First-principles data

calcium molybdenum oxide CaMo₂O₄ (space group I4₁/amd, No. 141), uniaxially strained by +3.6% along [100] / PBEsol+U+SOC / largest spin moment on one atom 2.537 μB / largest orbital moment on one atom, in size 0.079 μB